Calculated properties

Q: What does r²SCAN+rVV10 give for YSiTe3 [R-3]?
A: The theoretical density is 5.01 g/cc, the formation energy with respect to competing phases is 6 meV atom⁻¹ and the E_coh is 4.24 eV per atom.

Task: estimate the r2SCAN result for In2BiTe [R-3m].
Answer: E_form -0.19 eV per atom

Q: What does r2SCAN give for a (102)-oriented surface of Rb4Hf4Ge3O16 [P-4]?
A: The surface energy γ is 0.73 J m-2.

Task: estimate the r2SCAN result for a (11-20)-oriented surface of alpha-AlF3.
Answer: surface energy γ 1.12 J m-2